Calculated properties

- Cs2ScI5 in P4/mmm, +1.5% uniaxial strain along [001]: GGA-PBEsol energy relative to the unstrained structure 1.004 meV per atom, σ (uniaxial, tension positive) 0.459 GPa
- ordered NaSi$_{0.75}$Ge$_{0.25}$ in Pmm2, +1% biaxial strain parallel to (010): PET-OMAD-S (machine-learned potential) energy relative to the unstrained structure 1.142 meV per atom, direction-averaged in-plane stress σ$_{ip}$ (positive for tension) 0.755 GPa